## Cr3Co3B4 (Amm2, no. 38)
r2SCAN results
magnetization: 0.36 T
spin polarization of the density of states at the Fermi level: 5 %

## CoPt2Zn (I4/mmm, no. 139)
r2SCAN results
magnetization: 0.49 T
spin polarization of the density of states at the Fermi level: -30 %

## Ta6V3Co3C2 (Imm2, no. 44)
r2SCAN results
magnetization: 0.23 T
spin polarization of the density of states at the Fermi level: -1 %

## La2CuZnSi2 (P-6m2, no. 187)
r2SCAN results
magnetization: 0.042 T
spin polarization of the density of states at the Fermi level: -12 %

## MgMnTaO6 (P4_2nm, no. 102)
r2SCAN+U results
magnetization: 0.24 T
spin polarization of the density of states at the Fermi level: 100 %

## Fe3Ni8 (C2/m, no. 12)
r2SCAN results
magnetization: 1.41 T
spin polarization of the density of states at the Fermi level: -66 %

## SrY3Ru (Pmma, no. 51)
r2SCAN results
magnetization: 0.057 T
spin polarization of the density of states at the Fermi level: 26 %

## CoBPO4(OH)2 (P3_121, no. 152)
r2SCAN+U results
magnetization: 0.34 T

## Co2IrPt (R-3m, no. 166)
r2SCAN results
magnetization: 1.08 T
spin polarization of the density of states at the Fermi level: -67 %

## Ni3Pt2Ga2 (C2/m, no. 12)
r2SCAN results
magnetization: 0.15 T
spin polarization of the density of states at the Fermi level: -27 %

## Ba3SrAg (Cm, no. 8)
r2SCAN results
magnetization: 0.014 T
spin polarization of the density of states at the Fermi level: -1 %

## V8Mn2Fe (C2/m, no. 12)
r2SCAN results
magnetization: 0.027 T
spin polarization of the density of states at the Fermi level: 4 %

## CoW3(PO4)6 (R3, no. 146)
r2SCAN+U results
magnetization: 0.025 T

## Fe4Co3 (R-3m, no. 166)
r2SCAN results
magnetization: 2.43 T
spin polarization of the density of states at the Fermi level: -42 %

## Cs2Cu3CoF12 (C2/m, no. 12)
r2SCAN+U results
magnetization: 0.086 T
spin polarization of the density of states at the Fermi level: 100 %

## Rb3TaF7 (Cm, no. 8)
r2SCAN results
magnetization: 0.054 T